Q: What does r²SCAN+U shifted to the HSE06 gap give for InMnTlF₆ (space group P3̄1c)?
A: The static index of refraction (electronic only) is 1.54, the optical permittivity ε_opt is 2.37, the index of refraction at 589 nm is 1.56, the zero-frequency electronic birefringence Δn(0) is 0.006, the birefringence at 589 nm is 0.006 and the ν_d is 43.

Task: estimate the r²SCAN + spin-orbit coupling result for K₄Rb₃O₂I₃ (space group Immm).
Answer: valence-band spin-splitting energy 0.00 meV, VB spin-splitting coefficient α 0.00 eV Å, conduction-electron spin splitting 0.00 meV and conduction band spin splitting parameter α_c 0.00 eV Å